Computed values

- Ca1 La2 Mg1 Ni1 (space group P4/mmm): r²SCAN reflectance (450 nm) 48 %, reflectance (550 nm) 59 %, reflectance (633 nm) 59 %, reflectance (650 nm) 58 %
- LaMgAgZn (space group F-43m): r²SCAN reflectance (450 nm) 51 %, reflectance (550 nm) 54 %, reflectance (633 nm) 65 %, reflectance (650 nm) 66 %
- In1 Mg2 Sc1 (space group Amm2): r²SCAN reflectance (450 nm) 51 %, reflectance (550 nm) 57 %, reflectance (633 nm) 61 %, reflectance (650 nm) 62 %
- La2 Ni3 Zn1 (space group Fmmm): r²SCAN reflectance (450 nm) 58 %, reflectance (550 nm) 60 %, reflectance (633 nm) 59 %, reflectance (650 nm) 59 %
- Ca4 Ge2 Sn5 (space group P2/m): r²SCAN reflectance (450 nm) 52 %, reflectance (550 nm) 48 %, reflectance (633 nm) 54 %, reflectance (650 nm) 55 %
- Ba3 Bi1 Sn4 (space group I4/mcm): r²SCAN reflectance (450 nm) 45 %, reflectance (550 nm) 46 %, reflectance (633 nm) 47 %, reflectance (650 nm) 48 %
- C2 Ga2 Mo3 Nb1 (space group P3m1): r²SCAN reflectance (450 nm) 49 %, reflectance (550 nm) 44 %, reflectance (633 nm) 51 %, reflectance (650 nm) 54 %
- SrNi2Ir (space group R3m): r²SCAN reflectance (450 nm) 51 %, reflectance (550 nm) 55 %, reflectance (633 nm) 58 %, reflectance (650 nm) 59 %